formula & space group & case & method & softest optical mode frequency at q = 0 (negative if unstable) [cm^-1] \\
\hline
PbMgSSe & C2/m & - & DFT-PBEsol & 50.96 \\
ordered CaAs$_{0.25}$P$_{2.75}$ & P1 & +2% (100) biaxial strain & DFT-PBEsol & 46.34 \\
CsRb$_3$K$_2$Tl$_2$Te$_4$ & Pm & - & PET-OMat-S (machine-learned potential) & 14.02 \\
MgLaNi$_2$Sb$_2$ & P-3m1 & in the MgLaNi$_2$As$_2$ lattice & DFT-HSE06 & 104.8 \\